Calculations on gaseous Ni(CO)4 (name: tetracarbonylnickel) with binary-encounter-Bethe (BEB) theory on G0W0 levels//ωB97X-D3(BJ) (remark: not checked against measurements) yield a total cross section for ionization by electron impact at 70 eV of 14.8 Å², a total cross section for ionization by electron impact at 100 eV of 15.5 Å², a total cross section for ionization by electron impact at 200 eV of 14.0 Å², a total cross section for ionization by electron impact at 500 eV of 9.24 Å² and a total cross section for ionization by electron impact at 1000 eV of 5.91 Å².
Calculations on gaseous NbCl2 (name: niobium dichloride) with binary-encounter-Bethe (BEB) theory on G0W0 levels//ωB97X-D3(BJ) (remark: not checked against measurements) yield a total cross section for ionization by electron impact at 70 eV of 12.4 Å², a total cross section for ionization by electron impact at 100 eV of 11.8 Å², a total cross section for ionization by electron impact at 200 eV of 9.07 Å², a total cross section for ionization by electron impact at 500 eV of 5.20 Å² and a total cross section for ionization by electron impact at 1000 eV of 3.12 Å².
Calculations on gaseous AlH(NH2)2 (name: diamidohydridoaluminium) with binary-encounter-Bethe (BEB) theory on G0W0 levels//ωB97X-D3(BJ) (remark: not checked against measurements) yield a total cross section for ionization by electron impact at 70 eV of 9.08 Å², a total cross section for ionization by electron impact at 100 eV of 8.72 Å², a total cross section for ionization by electron impact at 200 eV of 6.81 Å², a total cross section for ionization by electron impact at 500 eV of 3.94 Å² and a total cross section for ionization by electron impact at 1000 eV of 2.38 Å².
With binary-encounter-Bethe (BEB) theory on G0W0 levels//ωB97X-D3(BJ), we obtain for gaseous SiI(OMe)3 (name: iodotrimethoxysilane) (remark: not checked against measurements) a total cross section for ionization by electron impact at 70 eV of 21.9 Å², a total cross section for ionization by electron impact at 100 eV of 21.3 Å², a total cross section for ionization by electron impact at 200 eV of 17.0 Å², a total cross section for ionization by electron impact at 500 eV of 10.0 Å² and a total cross section for ionization by electron impact at 1000 eV of 6.08 Å².
Calculations on gaseous NBr3 (name: nitrogen tribromide) with binary-encounter-Bethe (BEB) theory on G0W0 levels//ωB97X-D3(BJ) (remark: not checked against measurements) yield a total cross section for ionization by electron impact at 70 eV of 14.5 Å², a total cross section for ionization by electron impact at 100 eV of 13.7 Å², a total cross section for ionization by electron impact at 200 eV of 10.3 Å², a total cross section for ionization by electron impact at 500 eV of 5.84 Å² and a total cross section for ionization by electron impact at 1000 eV of 3.48 Å².
With binary-encounter-Bethe (BEB) theory on G0W0 levels//ωB97X-D3(BJ), we obtain for gaseous SnCl3(NEtMe) (name: trichloro(ethylmethylamido)tin) (remark: not checked against measurements) a total cross section for ionization by electron impact at 70 eV of 24.5 Å², a total cross section for ionization by electron impact at 100 eV of 23.5 Å², a total cross section for ionization by electron impact at 200 eV of 18.3 Å², a total cross section for ionization by electron impact at 500 eV of 10.5 Å² and a total cross section for ionization by electron impact at 1000 eV of 6.30 Å².
Calculations on gaseous AlH (name: aluminium monohydride) with binary-encounter-Bethe (BEB) theory on G0W0 levels//ωB97X-D3(BJ) (remark: not checked against measurements) yield a total cross section for ionization by electron impact at 70 eV of 4.54 Å², a total cross section for ionization by electron impact at 100 eV of 3.96 Å², a total cross section for ionization by electron impact at 200 eV of 2.70 Å², a total cross section for ionization by electron impact at 500 eV of 1.41 Å² and a total cross section for ionization by electron impact at 1000 eV of 0.817 Å².
Calculations on gaseous TePhCl (name: chloro(phenyl)tellurium) with binary-encounter-Bethe (BEB) theory on Hartree-Fock orbitals with an ωB97M-V threshold (remark: not checked against measurements) yield a total cross section for ionization by electron impact at 70 eV of 20.4 Å², a total cross section for ionization by electron impact at 100 eV of 19.4 Å², a total cross section for ionization by electron impact at 200 eV of 15.0 Å², a total cross section for ionization by electron impact at 500 eV of 8.59 Å² and a total cross section for ionization by electron impact at 1000 eV of 5.16 Å².
With binary-encounter-Bethe (BEB) theory on G0W0 levels//ωB97X-D3(BJ), we obtain for gaseous ZnEt(SMe) (name: ethyl(methanethiolato)zinc) (remark: not checked against measurements) a total cross section for ionization by electron impact at 70 eV of 16.6 Å², a total cross section for ionization by electron impact at 100 eV of 16.0 Å², a total cross section for ionization by electron impact at 200 eV of 12.8 Å², a total cross section for ionization by electron impact at 500 eV of 7.78 Å² and a total cross section for ionization by electron impact at 1000 eV of 4.83 Å².